Computed values

Within rev-vdW-DF2//PBE0-D3(BJ), the gas-phase reaction CH3CH(CH3)NCHCHO → CH3C(CH3)NCHCHO + H (remark: not checked against measurements) is found to have an enthalpy of reaction at 298 K of 298.4 kJ mol⁻¹.

Within r²SCAN, ordered Ge-for-Si substitution (1 per 32 Si sites) in Si (#227) (charge-neutral Si31Ge cell with I-43m symmetry, under [111] uniaxial tensile stress, remaining stresses zero) is found to have a strain perpendicular to both the pulling direction and [1-10] at 1% axial extension of -0.2 %, a strain perpendicular to both the pulling direction and [1-10] at 2.5% axial extension of -0.4 %, a strain perpendicular to both the pulling direction and [1-10] at 5% axial extension of -0.7 %, a strain perpendicular to both the pulling direction and [1-10] at 7.5% axial extension of -1.0 %, a strain perpendicular to both the pulling direction and [1-10] at 10% axial extension of -1.2 % and a strain perpendicular to both the pulling direction and [1-10] at 12.5% axial extension of -1.4 %.

Within B2GP-PLYP-D3(BJ)//ωB97X-D3(BJ), the gas-phase dissociative ionization e⁻ + GaCpMe2 → GaMe2⁺ + Cp + 2 e⁻ (remark: not checked against measurements) is found to have a thermochemical onset at 0 K of 8.93 eV.

Within r²SCAN-D4/SMD//B3LYP-D4 with no outer waters, the aqueous equilibrium [TiCl5(H2O)]⁻ + Cl⁻ ⇌ [TiCl6]²⁻ + H2O (remark: the same calculation in ωB97M-V/SMD missed its lab check; the method's mean absolute error on like measurements is 8.8 log units) is found to have a log10 of the association constant at 25 °C of 2.1.

Within a mean-field microkinetic model on optB88-vdW//rev-vdW-DF2 (worse than guessing on published processes), thermal ALD Ru on Ru(0001), pulse sequence Ru(PF3)5 → O2 → NH3 (doses: 10 Pa for 2 s then 100 Pa for 10 s then 100 Pa for 10 s, with 5 s purges) (remark: this model missed its lab check) is found to have a minimum temperature of the ALD window, scanned from 50 to 400 °C of 400 °C and a highest temperature of the ALD window, scanned from 50 to 400 °C of 400 °C.

Within DD-r²SCAN, a vacancy of O next to interstitial H in beta-Ga2O3 (C2/m) (on the O site with 4 Ga neighbours at a mean 2.01 Å, net spin 0 μB at charge +3 and 1 μB at charge +2, in a metastable form at charge +2) (remark: one charge is never the lowest (negative U); the pair isn't bound at some charges) is found to have a mass-weighted lattice relaxation ΔQ between the +3 and +2 charge states of 3.55 amu^½ Å and a maximum atomic displacement between charge states +3 and +2 of 0.43 angstrom.

Within scalar-relativistic CCSD(T), the Ne–Te pair (neutral atoms, isolated) (ΔE = E_pair − ΣE_atom, lowest electronic state identified) (remark: not checked against measurements) is found to have an interatomic potential at 0.2 Å of 9395.5 eV, an interatomic potential at 0.25 Å of 5787.0 eV, an interatomic potential at 0.3 Å of 3829.5 eV, an interatomic potential at 0.35 Å of 2672.2 eV, an interatomic potential at 0.4 Å of 1911.0 eV and an interatomic potential at 0.45 Å of 1381.2 eV.

Within rev-vdW-DF2, Si in place of one Ta atom 3.7 Å below the N-terminated ε-TaN(10-11) surface (remark: metastable, as a structure with a displaced host atom lies lower) is found to have a vertical position of Si above the clean surface's outermost atoms of -3.79 angstrom, a Si offset from the lattice site of 0.63 angstrom, a closest silicon–nitrogen contact distance of 1.87 angstrom, a q_Bader(Si) of 2.18 e and a maximum host-atom displacement of 0.16 angstrom.

Within transition-state theory on optB88-vdW//r²SCAN+rVV10, the reaction O-H* + Hf(NMe2)4 → O-Hf(NMe2)3* + HNMe2 (Hf(NMe2)4 = tetrakis(dimethylamido)hafnium) at a full inhibitor layer of 1,3-diisopropylimidazol-2-ylidene (bound by IiPr + H* → C9H17N2*; 0.7 per nm²) on a-SiO2 (4.1 OH/nm²) (in-plane cell area 1.45 nm², pressure of the gas 10 Pa) (remark: not checked against measurements; one patch of a glass that a learned potential made; the slab has a lower form; with estimated vibrations) is found to have a kB T² d ln k_des/dT for the gaseous product at 250 °C of 0.51 eV and a 250 °C desorption rate constant of the gaseous product, as log10(k/s⁻¹) of 11.9.

Within PBEsol (partly with r²SCAN force constants) + T-matrix and Boltzmann transport, a substitutional silicon impurity at the hafnium site (Si(Hf)) in monoclinic HfO2 (#14) (neutral charge state, relaxed off-site Si, defect density 1e20 cm^-3, orientation-averaged) (remark: the same calculation in r2SCAN missed its lab check; the host's anharmonic force constants fit less well than usual; rough, as an atom is too loosely held to be harmonic) is found to have a κL (300 K, defect mass perturbation only) of 12.3 W m-1 K-1 and a κL (300 K, defect IFC perturbation only) of 8.12 W m-1 K-1.

Within GGA-PBEsol, wurtzite Al0.67Sc0.33N with Y on 2.08% of the cation sites (stress-free, one quasi-random Al31Sc16YN48 cell) (remark: the same calculation in r2SCAN+rVV10 missed its lab check) is found to have an εxx^∞ (x ⊥ c) of 5.48 and a high-frequency relative permittivity ε∞ along c of 5.77.

N2 on Ni/Si-terminated NiSi(111) was studied in rev-vdW-DF2, where its minimum adsorbate–surface N–Si distance equals 1.80 angstrom, its minimum adsorbate–surface N–Ni distance equals 1.94 angstrom and its N–N bond length in the adsorbate equals 1.38 angstrom.

an adlayer of HCOO on Ir(211) (1.09 nm² cell) was studied in r²SCAN+rVV10//rev-vdW-DF2 (remark: lies above a mixture of thinner and denser layers in rev-vdW-DF2), where its coverage-dependent average formation energy per adsorbate, θ = 6.4 nm⁻², relative to H2O, CH4 and H2 in the gas phase equals 1.04 eV.

Within r²SCAN, amorphous NbN with one added Ti atom (relaxed from the largest voids, site-averaged) (remark: a learned potential made the glass) is found to have a net atomic charge of Ti at its resting site from Bader analysis of 1.49 e, a Bader volume of Ti at its equilibrium site of 9.3 Å^3, a magnetic moment of Ti at rest of 0.0 Bohr magnetons and a nearest-neighbor distance of Ti in the relaxed structure of 1.99 angstrom.

Within HSE06, hydrogen in an interstitial position (H(i)) in cubic BN (charge 0, spin 1/2, about C3v symmetry, nucleus: H with 1 N at 1.05 Å and 1 B at 1.31 Å, part of the defect, 1.31 Å from the atom with the most spin) is found to have an A_iso(¹H) of 15.0 MHz, a T(¹H) (A∥ = A_iso + 2T) of 55.9 MHz, a net spin within the atom's Voronoi cell of 0.153 electrons, a local s-channel spin population (PAW-sphere projection) of 0.008 electrons and a site-projected net spin of p character (PAW sphere) of 0.044 electrons.

gas-phase fragmentation of the POBr3⁻ anion to POBr2⁻ and atomic bromine was studied in ωB97M-V//ωB97X-D3(BJ) (remark: not checked against measurements), where its 0 K dissociation energy equals 1.18 eV.

The (10-11) facet of TaSi2 (#181) (outer planes as cut: Si/Si/Si/Si at depths of 0.0/0.6/0.7/1.3 Å) was studied in rev-vdW-DF2 (remark: not checked against measurements), where its work function equals 5.15 eV. Experimentally, TaSi2 (P6222) has a work function of 4.71 eV (298 K).

Within HSE06 on r²SCAN geometries, an O atom (bonded to 1 Ga and 3 Zn; to 1 In, 1 Ga and 3 Zn without the defect; 2.77 Å from the defect) at an O vacancy (charge +2; the missing O was bonded to 2 In, 1 Ga and 1 Zn; nearest metals Ga at 2.2 Å, Zn at 2.4 Å, In at 2.4 Å, In at 3.0 Å and Zn at 3.4 Å) in a-InGaZnO4 (remark: such values missed their lab check; a learned potential made the glass) is found to have a NQCC C_Q for ¹⁷O of 2.47 MHz.

Within r²SCAN+rVV10, monoclinic (P21/c) Hf0.5Zr0.5O2 with La on 12.5% of the cation sites and compensating vacancies on 3.12% of the O sites (stress-free, one quasi-random Hf14Zr14La4O62 cell) is found to have an effective coordination number of O of 3.3 and an average bond distance of O to its bonded neighbors of 2.144 angstrom.

Within LAK on r²SCAN geometries, a Zn atom (neighbours O at 1.92, 1.96, 1.99 and 2.04 Å; nearest metal Zn at 2.62 Å; 2.15 Å from the defect) at an O vacancy (charge +1; the missing O was bonded to 1 In and 3 Zn; nearest metals In at 1.9 Å, Zn at 2.2 Å, Zn at 2.5 Å, Zn at 2.5 Å and In at 3.3 Å) in amorphous In-Zn-O with In:Zn = 1:3 (remark: a learned potential made the glass; it may ionize in a larger cell; this form is never the stable one in HSE06) is found to have a l = 0 component of the spin population in the atom's PAW augmentation sphere of 0.001 electrons, a spin-up minus spin-down p occupancy of the atom's PAW sphere of 0.002 electrons and a nd↑ − nd↓ in the atom's PAW sphere of 0.012 electrons.

the reaction CH3CH* → CH3* + CH* on Al/Ni-terminated NiAl(110) was studied in rev-vdW-DF2, where its breaking C–C bond length in the transition state equals 1.96 angstrom, its magnitude of the imaginary frequency at the transition state in the rigid-slab approximation equals 479 cm-1, its Bader charge on the adsorbate in the transition state (net) equals -1.20 e and its ZPE correction to the forward barrier equals -0.06 eV.

Within r²SCAN-D4//ωB97X-D3(BJ), the reaction CHBrI(g) + e⁻ → CBrI⁺(g) + H(g) + 2e⁻ (remark: not checked against measurements) is found to have a thermochemical onset at 0 K of 12.09 eV.

Within harmonic transition-state theory on RPBE//rev-vdW-DF2, the surface reaction Al(CH3)2ClF* → Al(CH3)2F* + Cl* on the Al-terminated γ-TiAl(110) surface is found to have a log10 k_fwd (s⁻¹) at 200 °C of 5.6, a log10 k_fwd (s⁻¹) at 300 °C of 6.8, a log10 k_fwd (s⁻¹) at 400 °C of 7.6 and a log10 kb (s⁻¹ per site, unit coverages) at 300 °C of 11.1.

Within LAK + Boltzmann transport with a constant mean free path, Y5Ge3C (#193) (r2SCAN-relaxed structure) (remark: not checked against measurements) is found to have a relative resistivity change in a transverse magnetic field (orbital effect, averaged over three axes, B times mean free path of 100 T nm) of 2.8 %, a relative resistivity change in a transverse magnetic field (orbital effect, averaged over three axes, B times mean free path of 1000 T nm) of 70 %, an orbital Δρ/ρ (B ∥ I, three-axis average, Bℓ = 100 T nm) of 1.5 % and an orbital Δρ/ρ (B ∥ I, three-axis average, Bℓ = 1000 T nm) of 26 %.

A surface Rh atom (bonded to 9 Rh, and to Cl and Al of the adsorbate; 0.1 Å above the adsorbate-free surface's top heavy atom) beside the adsorbed product of the step AlCl3 → AlCl2* + Cl* on clean Rh(111) (adsorbed at a surface density of 1.01 × 10¹⁴ per cm²) was studied in r²SCAN on r²SCAN+rVV10 geometries (remark: the product may have lower forms), where its ground-state Bader charge of Rh equals 0.06 e and its Bader charge on Rh in the core-hole state, including the charge of the hole equals -0.06 e.

Within ωB97M-V/SMD//B3LYP-D4, the second transition state in the aqueous cleavage of the Si-Si bond of SiH(OH)2-SiH3 (a cluster model of silicon) by HF (3 further explicit waters, etchant at 1 mol/L, associative path; at this point: Si-Si breaks and 3 H transfers) is found to have a WBI(Si–Si_leaving) of 0.19, a net atomic charge of the silicon centre from intrinsic atomic orbitals of 1.68 e and an intrinsic atomic orbital (IAO) charge of the departing silicon of -0.28 e.

Within r²SCAN+rVV10, InMe3 adsorbed on GaN(0001), with NH2 on three in four of the top Ga atoms and NH3 on the rest (molecularly adsorbed at 0.95 per nm²) (remark: the slab has an unscreened polarization field) is found to have a shortest In-N bond length between adsorbate and surface of 2.53 angstrom and a largest change in In–C bond distance upon adsorption of 0.020 angstrom.

An O atom (bonded to 2 Ga and 1 Zn; 2.60 Å from the defect) at interstitial H (charge -1; as H on metal; nearest metals Zn at 1.8 Å, In at 1.9 Å, Zn at 2.9 Å, Ga at 3.0 Å and Zn at 3.2 Å) in amorphous In-Ga-Zn oxide (In:Ga:Zn = 1:1:2) was studied in HSE06 on r²SCAN geometries (remark: such values missed their lab check; a learned potential made the glass; usually not the lowest form at this charge), where its NQCC C_Q for ¹⁷O equals 5.71 MHz.

Ca-doped polar orthorhombic Hf0.5Zr0.5O2 (Pca2₁) with Ca on 6.25% of cation sites and charge-compensating vacancies on 3.12% of O sites ((001) film with εxx = εyy = +2% in the film plane, one quasirandom Hf15Zr15Ca2O62 supercell, monodomain, index 1 for the long axis, index 3 for the polarization direction relative to fluorite) was studied in r²SCAN (remark: not checked against measurements), where its piezoelectric constant e33 equals -1.67 C/m2, its piezoelectric constant e31 equals -2.76 C/m2, its piezoelectric constant e32 equals -1.93 C/m2, its piezoelectric constant e15 equals -0.56 C/m2 and its piezoelectric constant e24 equals 0.36 C/m2.

the metathesis reaction Si(CH3)4 + SiH2Cl2 → SiCl(CH3)3 + SiH2ClCH3 in the gas phase was studied in ωB97M-V//ωB97X-D3(BJ) (remark: not checked against measurements), where its singlet TS enthalpy relative to isolated reactants (T = 298 K) equals 217.7 kJ mol⁻¹.

the gas-phase reaction TiH2 → TiH + H was studied in CCSD(T)//PBE0-D3(BJ) (remark: not checked against measurements; a large T1 diagnostic), where its bond strength as the dissociation enthalpy at T = 298 K equals 277.0 kJ mol⁻¹.

[Ce(SO4)2(OH)(H2O)5]²⁻ in aqueous solution (dodecahedral, doublet, ligand bound by 2 sulfuryl O; ligand, in any protonation state: sulfate) was studied in ωB97M-V/SMD//B3LYP-D4 with 12 explicit outer waters, where its net intrinsic atomic orbital charge of the outer-sphere water molecules equals -0.48 e.